{"compound": "amorphous In-Ga-Zn-O (In:Ga:Zn = 5:1:6)", "system": "O atom (bonded to 2 In, 1 Ga and 1 Zn; 3.13 Å from the defect) at interstitial H (charge -1; as a hydroxyl; nearest metals Zn at 2.4 Å, Zn at 2.5 Å, In at 2.6 Å, In at 2.6 Å and In at 3.1 Å)", "method": "r2SCAN meta-GGA", "remark": "not checked against measurements; a learned potential made the glass; it may ionize in a larger cell; metals trap two of the electrons, and in HSE06 such forms are almost never as stable as charge +1; includes a lasting rearrangement of the glass; without the cell's charged background, about 0.2 eV higher per unit of positive charge; with the core hole its sign may differ", "initial-state oxygen 1s core-electron binding energy minus its mean value in the film without defects [eV]": 0.20, "defect-induced initial-state shift in the O 1s binding energy of the same atom [eV]": -0.34}
{"compound": "AlRu", "space_group": "Pm-3m", "system": "uniaxial deformation normal to the (110) planes, Poisson effect suppressed", "method": "r2SCAN meta-GGA", "remark": "run without spin, though a magnetic state lies lower at the highest stress", "energy relative to the unstrained structure at 1.2% tensile strain [meV/atom]": 2.2, "energy relative to the unstrained structure at 3% tensile strain [meV/atom]": 13.3, "energy relative to the unstrained structure at 6% tensile strain [meV/atom]": 49.7, "energy relative to the unstrained structure at 9% tensile strain [meV/atom]": 104.4, "energy relative to the unstrained structure at 12% tensile strain [meV/atom]": 173.2, "energy relative to the unstrained structure at 15% tensile strain [meV/atom]": 252.8}